First-principles data

slab model of the orthorhombic Pca21 Hf0.5Zr0.5O2 (111) surface (free-standing, 6 cation layers), polar axis c, Hf and Zr in alternate planes, 1×2 cell, with 2 × (OH⁻ added on the positive face and H⁺ added on the negative face), doped with 2 La for Hf and 1 O vacancy per 91 Å² cell, dopants in the outermost cation layer at the polarization's negative face
functional: r2SCAN+rVV10
remark: not checked against measurements; includes a lasting rearrangement of the host
La dissolution energy from hexagonal-phase La2O3, with monoclinic HfO2 as by-product: -1.059 eV per La

free-standing (001) slab of monoclinic (P21/c) ZrO2 with 6 cation layers, 2×1 cell, bare, doped with 1 La for Zr and 1 interstitial H per 54 Å² cell, dopants in the second cation layer
functional: one-shot HSE06 on r2SCAN+rVV10 orbitals and geometries
remark: not checked against measurements
energy to dissolve hexagonal La2O3 along with H2O in the host and precipitate monoclinic ZrO2: -0.593 eV per La